boron at the Σ19 (331)[1-10] symmetric tilt grain boundary in fcc copper, 0.9 solute atoms per nm² | DFT (r2SCAN) (remark: this method missed its lab check) | segregation energy from its most stable site in bulk Cu (negative if bound) (most stable site): -1.63 eV